Formula  Space group  Method  ΔH_f [eV per atom]
orthorhombic Sr2BiO4  Pbam, orthorhombic  r²SCAN+rVV10  -2.32
tetragonal K2InGaTe4  I-42m, tetragonal  r²SCAN+rVV10  -0.86